Calculated properties

PBEsol run on Ba2MoWO8 (space group No. 82) (remark: doubtful: it includes the strain energy of another functional's geometry) finished: ΔE_mix vs. I41/a BaWO4 and I41/a BaMoO4 = 0.735 meV atom⁻¹